{"formula": "GdBiBr6", "sg": "C2", "xc": "r2SCAN+rVV10", "per-atom electron population of the occupied Gd(5d) states": 1.7, "per-atom electron population of the occupied Gd(4f) states": 7.1, "band center ε_4f − E_VBM of occupied Gd states [eV]": -3.90, "per-atom electron population of the occupied Bi(6s) states": 2.0, "band center ε_6s − E_VBM of occupied Bi states [eV]": -9.20, "per-atom electron population of the occupied Bi(6p) states": 2.0}
{"formula": "Ca2BiSbO6", "sg": "R3", "xc": "DFT (r2SCAN)", "per-atom electron population of the occupied Sb(5p) states": 1.1, "band center ε_5p − E_VBM of occupied Sb states [eV]": -4.70, "per-atom electron population of the occupied O(2p) states": 5.2, "band center ε_2p − E_VBM of occupied O states [eV]": -2.52}
{"formula": "Y2Ni5Si3", "sg": "Ibam", "xc": "DFT (r2SCAN)", "per-atom electron population of the occupied Y(4d) states": 2.2, "occupied Y 4d band center relative to the Fermi level [eV]": -2.78, "per-atom electron population of the occupied Ni(3d) states": 8.9, "occupied Ni 3d band center relative to the Fermi level [eV]": -2.20, "per-atom electron population of the occupied Si(3p) states": 3.1, "occupied Si 3p band center relative to the Fermi level [eV]": -3.60}
{"formula": "BaCuAuGe2", "sg": "I-4m2", "xc": "DFT (r2SCAN)", "per-atom electron population of the occupied Ge(4s) states": 1.6, "occupied Ge 4s band center relative to the Fermi level [eV]": -8.38, "per-atom electron population of the occupied Ge(4p) states": 3.3, "occupied Ge 4p band center relative to the Fermi level [eV]": -2.77}